Compound, Case, Theory, Remark, "log10 permeability coefficient (mol m⁻¹ s⁻¹ Pa⁻¹) for that cell at 25 °C, dilute gas", "log10 permeability coefficient (mol m⁻¹ s⁻¹ Pa⁻¹) for that cell at 200 °C, dilute gas", "log10 permeability coefficient (mol m⁻¹ s⁻¹ Pa⁻¹) for that cell at 400 °C, dilute gas", "log10 permeability coefficient (mol m⁻¹ s⁻¹ Pa⁻¹) for that cell at 900 °C, dilute gas"
glassy SiO2, "one H2 molecule, closest guest–host pair H···O at 2.42 Å, in one cell's bottleneck, bounded by a ring of 6 Si plus 6 O and centred 2.3 Å from the nearest atom of the glass without the guest", transition-state theory on r²SCAN+rVV10, not checked against measurements; a learned potential made the glass; uncertain by an order of magnitude or more, -18.8, -16.7, -15.6, -14.4